Simulation summary

According to DFT-r2SCAN, an In atom (bonded to 5 O and 1 H; to 5 O without the defect; 1.88 Å from the defect) at an O vacancy with one H 2.3 Å away (charge -1; as H on metal; the missing O was bonded to 2 In and 2 Ga; the metals nearest to the vacant site are In at 1.8 Å, Ga at 2.2 Å, In at 2.4 Å, Ga at 2.4 Å and In at 2.8 Å) in amorphous 3:2:1 indium-gallium-zinc oxide (remark: not checked against measurements; a learned potential made the glass; metals trap two of the electrons, and in HSE06 such forms are almost never as stable as charge +1; without the cell's charged background, about 0.2 eV higher per unit of positive charge; with the core hole its sign may differ) has an initial-state In 1s binding-energy shift (relative to its element's mean in the defect-free film) of 0.23 eV and an initial-state In 1s binding-energy shift (relative to the same atom without the defect) of -0.07 eV.
According to DFT-r2SCAN, an In atom (bonded to 5 O; 2.85 Å from the defect) at interstitial H (charge +1; as a hydroxyl; nearest metals In at 2.5 Å, In at 2.6 Å, In at 2.7 Å, In at 2.8 Å and Zn at 2.9 Å) in In-Zn-O in the amorphous phase (In:Zn at. ratio 5:1) (remark: not checked against measurements; a learned potential made the glass; without the cell's charged background, about 0.2 eV higher per unit of positive charge; with the core hole its sign may differ) has an initial-state In 1s binding-energy shift (relative to its element's mean in the defect-free film) of 0.80 eV and an initial-state In 1s binding-energy shift (relative to the same atom without the defect) of 0.28 eV.